| Compound | Symmetry | Case | Method | Volume [Å³ per atom] |
|---|---|---|---|---|
| NiAu2In | P4/mmm, #123 | - | DFT-PBEsol | 16.2 |
| AuInTe4 | C2/m | +1.5% biaxial strain in the (001) plane | DFT-PBEsol | 28.1 |
| BeZnS2 | P-4m2, #115 | +3% uniaxial strain along [001] | LAK | 17.6 |
| Ga7AlAs7P | R3m, #160 | - | PET-MAD-S 1.6+D3(BJ) (machine-learned potential) | 22.1 |
| ordered Sr0.5Ca1.5Zn | P4mm, #99 | - | OFR2 | 30.8 |
| Pd3Ga2B | Pmm2, #25 | - | DFT-r2SCAN | 13.9 |
| In2Ga2AlP5 | R3m, #160 | - | GFN1-xTB (tight binding) | 23.5 |
| SrCaSb | I4/mmm | at 2 GPa | BEEF-vdW | 33.4 |
| PbSi2 | P2/m, #10 | - | DFT-PBEsol | 25.8 |
| Mo2IrNi | Pmm2, #25 | - | PET-OMat-S (machine-learned potential) | 14.2 |
| Te2O3F2 | P-1, #2 | - | HSE06+D3(BJ) | 14.3 |
| CsLaIn2I6 | R3, #146 | +0.8% biaxial strain in the (0001) plane | DFT (LDA) | 45.6 |